First-principles data

Formula & Symmetry & Theory & E$_{hull}$ [meV per atom] & Cohesion energy [eV/atom] & ρ [g/cm³] & Formation energy per atom including spin-orbit coupling [eV/atom] \\
\hline
BaGe(IO$_3$)$_6$ & R3, rhombohedral & r2SCAN & 3 & 3.20 & 5.16 & -0.706 \\